Within optB88-vdW//r2SCAN+rVV10, the reaction O-H* + SiCl4 → O-SiCl3* + HCl on a-SiO2 with an OH site density of 4.1 sites/nm² (supercell area of 1.45 nm²) (remark: r2SCAN+rVV10 missed its lab check on barriers; one patch of a glass that a learned potential made; the slab has a lower form) is found to have a ΔE‡ relative to the separated reactants of 0.48 eV.